First-principles data

Formula, Symmetry, Case, expt., Method, Remark, Result
PtNiZn2, Pmmm, "(110) facet, film 10.7 angstroms in thickness", -, PBEsol, -, WF 5.00 eV
GeSb2Se2Te2, R3m, "two-dimensional structure, 1-layer", -, PBEsol, -, calculated minimum vertical band gap 0.333 eV
YGe2SbTe5, P3m1, "As(Te) center (next to 3 Sb), 20% As doping", -, rev-vdW-DF2, -, lattice parameter a 4.154 Å; c lattice constant 17.40 Å; mean dopant–neighbour distance over the 3 closest atoms 2.768 Å; relative change in volume per atom -4.618 %
cubic barium zirconium oxide, -, "Ni(Zr) center, substitution level 1/7", -, LDA, -, energy of substitution 9.24 eV
Nb2WCN2, Amm2, "(010) surface, 4.4 Å film", -, PET-OMat-S (machine-learned potential), -, E_surf 2.74 J/m^2
W2Mo2Se7Te, Pm, "sheet, 1 layer", -, PBE+D3(BJ), -, E_f -0.45 eV atom⁻¹
SnPbSSe, -, sheet, -, LDA, -, calculated band gap 1.00 eV
Mg4S2SeTe, P3m1, "(11-20) surface, 10.5 Å film", -, PBE, doubtful: it includes the strain energy of another functional's geometry, E_surf 0.39 J/m^2
Hf2CN, P-3m1, -, -, BLYP, -, DOS within ~0.4 eV of EF 0.292 states/eV per atom
TaNbO5, Pmn21, "(100) surface, 9.6 Å film", -, PBEsol, doubtful: it includes the strain energy of another functional's geometry, E_surf 0.92 J/m^2
Sc3InGa2N6, R3, -, -, MACE-MPA-0 (machine-learned potential), -, S-wave velocity of the polycrystalline material 3.161 km s⁻¹; ΘD (elastic) 440.0 K
MgZnO2, R3m, "N(O) center (next to 3 Mg and 1 Zn), +3% biaxial strain in the (0001) plane (cubic {111}), 1 in 14 substituted", -, PBEsol, -, cell spin magnetic moment 1 Bohr magnetons; largest atomic spin magnetic moment 0.634 Bohr magnetons
B2 cobalt monoaluminide, Pm-3m, -, -, r2SCAN, doubtful, DOS within ~0.4 eV of EF 0.372 states/eV per atom
TiTaNi4, F-43m, -, -, PBE, -, lattice parameter a 6.739 Å
β-cobalt metal, -, -, "saturation moment per atom 1.7 μB (fcc, approximate value)", PBEsol, -, magnetic moment 1.62 μB per atom
rhombohedral antimony(III) selenide, -, "two-dimensional structure, thickness of 3 layers", -, PBE+D4, -, cleavage energy Ecl 0.40 J/m^2